otherwise clean Si(111)2×2 with adatoms, reaction F* + H* → HF(g) (recombinative desorption) at an adatom and the nearest rest atom (Si-F and Ge-H), 1.54 nm² slab cell by r²SCAN+rVV10 => d(F–H) at the TS (bond formed) 1.15 Å, d(Ge–H) at the TS (bond cleaved) 1.88 Å, d(Si–F) at the TS (bond cleaved) 2.03 Å, lower bound on ν‡ (imaginary mode, absolute value) 695 cm-1